r2SCAN gives Al at a substitutional site in alpha-Bi (1 in 32) a cell parameter a of 4.501 Å, a unit-cell parameter c of 12.44 Å, a ⟨d⟩ from the doped site to its 6 NNs of 3.229 Å and a volume change per atom of -1.154 %.

r2SCAN predicts that Ag substituting for Mg (site 2 of 3) in MgZnO2 (P3m1) (1 in 9) has a cell parameter a of 3.286 Å, a unit-cell parameter c of 15.44 Å, a ⟨d⟩ from the doped site to its 4 NNs of 2.186 Å and a volume change per atom of 1.723 %.

PBEsol predicts that Zn on the Ag site (site 3 of 4) in triclinic Ag$_{2}$TeS (No. 1) (1 in 16) has a cell parameter a of 5.996 Å, a lattice constant b of 6.170 Å, a unit-cell parameter c of 6.049 Å, an average distance from the dopant site to its nearest neighbor of 2.235 Å and a volume change per atom of 1.481 %.

r2SCAN gives monoclinic NiCu$_{2}$Al intermetallic (No. 8) a cell parameter a of 4.545 Å, a lattice constant b of 2.624 Å and a unit-cell parameter c of 8.153 Å.

r2SCAN gives Ti6ZnTe2 (P-62m) a cell parameter a of 7.077 Å and a unit-cell parameter c of 3.720 Å.

r2SCAN predicts that Ti8Al4C3N (P2/m) has a cell parameter a of 5.267 Å, a lattice constant b of 3.042 Å and a unit-cell parameter c of 13.64 Å.

r2SCAN gives Ca on the Nb site in Nb$_{2}$AlC MAX phase (1 in 16) a cell parameter a of 3.125 Å, a unit-cell parameter c of 14.05 Å, a ⟨d⟩ from the doped site to its 3 NNs of 2.389 Å and a volume change per atom of 2.041 %.

r2SCAN predicts that La substituting for V in A15 V3Au (Pm-3n) (1 in 24) has a cell parameter a of 4.906 Å, a ⟨d⟩ from the doped site to its 14 NNs of 2.992 Å and a volume change per atom of 4.116 %.

r2SCAN gives cubic MgZrPdZn intermetallic (No. 216) a cell parameter a of 6.516 Å, a ρ of 6.897 g/cm3, a mean nearest-neighbour (NN) spacing of 2.822 Å and a minimum interatomic distance of 2.822 Å.

r2SCAN gives a S atom occupying an At lattice site in YLiFr₂At₆ (Fm3̄m) (sublattice concentration 1/24) a cell parameter a of 12.33 Å, a ⟨d⟩ from the doped site to its 2 NNs of 2.411 Å and a volume change per atom of -1.499 %.

PBEsol gives Mn on the Ni site (next to 1 Pd and 6 Te) in rhombohedral cobalt palladium nickel telluride (CoPdNi$_{2}$Te$_{6}$) (No. 146) (1 in 6) a cell parameter a of 6.779 Å, a unit-cell parameter c of 15.95 Å, a ⟨d⟩ from the doped site to its 7 NNs of 2.651 Å and a volume change per atom of 0.704 %.

r2SCAN predicts that monoclinic ScAl$_{2}$B$_{3}$N$_{6}$ (No. 8) has a cell parameter a of 10.97 Å, a lattice constant b of 2.879 Å and a unit-cell parameter c of 6.698 Å.